Calculated properties

Compound  Case  Theory  Remark  Optical transition level for charge 0 → -1 above EV of 4H-SiC [eV]  Franck-Condon shift in the final state of the 0 → -1 charge transition [eV]  Optical transition level for charge -1 → 0 above EV of 4H-SiC [eV]  Franck-Condon shift in the final state of the -1 → 0 charge transition [eV]  Total mass-weighted displacement, 0/-1 [amu^½ Å]
C vacancy near the interface of SiO2 on 4H-SiC(11-20)  6.8 Å past interface 2 into 4H-SiC, position bonded to 4 silicon atoms  HSE06  one site in one model; a metastable level; this method missed its lab check  3.33  0.53  2.15  0.65  2.9